Computed values

When KTlSeO3 (#164) is calculated with r2SCAN meta-GGA, the energy above hull is 6 meV/atom, the cohesive energy is 3.58 eV/atom, the density is 5.25 g/cm³ and the formation energy with spin-orbit coupling is -1.222 eV/atom.
We ran r2SCAN meta-GGA on Ca2Ir3AgSn4 (P-4m2) and found that its absorption of a small sphere in water (400 to 700 nm) is 29 μm²/μm³ and its absorption of a small sphere in water (700 to 1350 nm) is 4.8 μm²/μm³.
We ran r2SCAN+rVV10 on NaSCN·2H2O (#2) and found that its hydrostatic bulk modulus is 18.6 GPa.
When CuInGa (Pmmm) is calculated with r2SCAN meta-GGA, the interband ε2 (3 eV) is 12 and the interband ε2 (5 eV) is 4.7.